When Fr2(HF2)F2 (P4/mmm) is calculated with HSE06, the calculated minimum vertical gap between the valence and conduction bands is 4.30 eV and the bandgap calculated with spin–orbit coupling (SOC) is 4.20 eV.

When trigonal TlAlGeO$_{4}$ (P31c, No. 159) is calculated with r2SCAN, the calculated minimum vertical gap between the valence and conduction bands is 4.45 eV and the bandgap calculated with spin–orbit coupling (SOC) is 4.19 eV.